DFT results

When CsN3 [R-3m] is calculated with DFT (r2SCAN), the cell volume per atom is 21.2 Å³ per atom.

When orthorhombic BrHOZn [Pna21] is calculated with r2SCAN+rVV10, the theoretical density is 3.95 g/cm3, the energy above the lowest-energy combination of other phases is 46 meV/atom and the cohesive energy of the solid is 3.26 eV per atom.

We ran DFT (r2SCAN) on hexagonal AgDy3GeS7 [P63] and found that its theoretical density is 5.95 g/cm3 and its energy above the lowest-energy combination of other phases is 9 meV/atom.

When triclinic Al2AsSe6Y [P1] is calculated with DFT (r2SCAN), the E_f is -1.05 eV per atom.